Computed values

PBEsol on r2SCAN+rVV10 geometries run on a (110) superlattice of perovskite SrTiO3 and SrHfO3, 3 and 1 cation planes in turn, stress-free, space group P21, pseudocubic axes a ≤ b (remark: not checked against measurements) finished: site-averaged aa component of the Sr Born effective charge tensor = 2.49 e, mean Born charge of strontium in the b direction = 2.59 e, mean Born effective charge Z*cc of Sr = 2.53 e, site-averaged aa component of the Ti Born effective charge tensor = 6.64 e, mean Born charge of titanium in the b direction = 6.67 e, mean Born effective charge Z*cc of Ti = 6.04 e
PBEsol on r2SCAN+rVV10 geometries run on perovskite-type SrZrO3 with 1 Zr and 1 vacancy, both on the Sr sublattice, per 8 formula units, lowest-total-energy arrangement found, relaxed lattice and positions, Pmm2, c ≥ b ≥ a in pseudocubic axes (remark: not checked against measurements) finished: site-averaged aa component of the Sr Born effective charge tensor = 2.37 e, mean Born charge of strontium in the b direction = 2.52 e, mean Born effective charge Z*cc of Sr = 2.66 e, site-averaged aa component of the Zr Born effective charge tensor = 5.98 e, mean Born charge of zirconium in the b direction = 5.57 e, mean Born effective charge Z*cc of Zr = 5.44 e